Compound & Functional & Remark & Result \\
\hline
Nb-doped WS2 (10^19.2 cm⁻³) grown at 1100 °C with an anion share of 0.8 & VASP (PBEsol with hybrid band edges) & - & log10 of the free hole concentration p in cm⁻³ 17.96; thermodynamic supersaturation -0.864 eV \\
GaAs, doped with 10^18.7 cm⁻³ Be, grown at 900 °C with anion share 0 & our DFT code (r2SCAN) & - & log10 of the free hole concentration p in cm⁻³ 18.70; acceptor level measured from the valence-band edge 0.0202 eV; thermodynamic supersaturation -0.548 eV \\
gallium-doped germanium grown at 820 °C with a dopant concentration of 10^19.8 cm⁻³ & VASP (PBEsol with hybrid band edges) & - & log10 of the free hole concentration p in cm⁻³ 19.80; compensating charge density (log10 of the value in cm⁻³) 12.18; solid solubility as log10(atoms/cm³) 20.60; thermodynamic supersaturation -0.500 eV \\
4H-SiC crystal grown in hydrogen (10^−1 bar, 2200 °C, anion share 0.9) with Al incorporated at 10^20.5 cm⁻³ & VASP (PBEsol with hybrid band edges) & hydrogen from H2 or its compound with the anion, whichever gives it the lower chemical potential & log10 of the free hole concentration p in cm⁻³ 18.14; acceptor level measured from the valence-band edge 0.354 eV; thermodynamic supersaturation 0.127 eV \\